PbO, sheet, +3% biaxial strain in its plane by PBE0 => ionization energy 5.38 eV
Sb1 Sc1 Se1 Te2, 2D sheet, biaxial in-plane strain ε = +2.4% by GGA-PBE (remark: doubtful) => ionization energy 5.90 eV
Al2 S1 Se1, 2D sheet by PBE+D3 (remark: doubtful) => ionization energy 6.04 eV
WMoS4, sheet, +1.5% uniaxial strain in its plane, at right angles to a shortest lattice vector by GGA-PBEsol => ionization energy 5.85 eV
Bi1 Mn1 Sb1 Te4, 2D sheet by GGA-PBEsol => ionization energy 4.46 eV
CdI2, sheet by PBE+D3 => ionization energy 6.42 eV
MoTe2, sheet, +1.5% biaxial strain in its plane by HSE => ionization energy 5.30 eV
Ga2 Se1 Te1, 2D sheet, biaxial in-plane strain ε = +1% by GGA-PBEsol (remark: doubtful) => ionization energy 5.53 eV
Mo1 Te4 W1, 2D sheet by r²SCAN => ionization energy 4.90 eV
PbCl2, sheet by GGA-PBEsol => ionization energy 7.23 eV
Pt1 S2 Se2 Zr1, 2D sheet, biaxial in-plane strain ε = +3.2% by HSE06@PBE (remark: doubtful) => ionization energy 6.46 eV
NbMoS4, sheet by GGA-PBEsol => ionization energy 5.94 eV
Hf2 S5 Se1 Ti1, 2D sheet, using the Hf2ZrS5Se cell parameters by GGA-PBE => ionization energy 6.10 eV
In1 S1, 2D sheet, biaxial in-plane strain ε = +1.5% by MS2 => ionization energy 6.49 eV
BiAsSeTe2, sheet, on the lattice of BiSbSeTe2 by GGA-PBEsol => ionization energy 5.21 eV
Ga1 Te1, 2D sheet, biaxial in-plane strain ε = +6% by GGA-PBEsol => ionization energy 5.24 eV
S1 Se1 W1, 2D sheet by GGA-PBEsol => ionization energy 5.38 eV
Hf1 S1 Se1, 2D sheet, uniaxial strain of +0.8% parallel to the shortest primitive vector by LDA => ionization energy 5.93 eV
C2 Nb1 Sb1, 2D sheet, uniaxial strain ε_yy = -1.2%, y in-plane and ⊥ shortest lattice vector by GGA-PBEsol (remark: doubtful) => ionization energy 5.88 eV
Mg1 O2 Pb1, 2D sheet, biaxial in-plane strain ε = -1.5% by PBE0@PBE (remark: doubtful) => ionization energy 5.53 eV
Al1 Ga2 In3 Se6, 2D sheet, biaxial in-plane strain ε = +4.8% by PW91 (remark: doubtful) => ionization energy 5.65 eV
As1 Ga2 Sb1 Se3 Te3, 2D sheet by r²SCAN (remark: doubtful) => ionization energy 5.47 eV
In6 S1 Se5, 2D sheet, uniaxial strain of +2% parallel to the shortest primitive vector by GGA-PBEsol (remark: doubtful) => ionization energy 6.02 eV
BiNbS2Se2, sheet, +3% biaxial strain in its plane by GGA-PBE (remark: doubtful) => ionization energy 5.92 eV
PbI2, sheet by r2SCAN+rVV10 => ionization energy 6.70 eV
As5 Bi1 Se2 Te7, 2D sheet by BLYP => ionization energy 4.72 eV
Ga1 In3 Se4, 2D sheet by GGA-PBE (remark: doubtful) => ionization energy 5.96 eV
O1 Sn1, 2D sheet by HSE06@PBE => ionization energy 5.72 eV
S3 Sb2, 2D sheet, uniaxial strain of +4.8% parallel to the shortest primitive vector by GGA-PBEsol => ionization energy 5.79 eV
Br2 Fe1 Ga1 O2, 2D sheet, using the FeGaO2Cl2 cell parameters by PBE+U (remark: doubtful) => ionization energy 6.52 eV
As2Se3, sheet, -1.6% uniaxial strain along a shortest lattice vector by HSE06@PBE => ionization energy 5.54 eV
Sb2SeTe2, sheet, +1.5% biaxial strain in its plane by HSE (remark: doubtful) => ionization energy 5.29 eV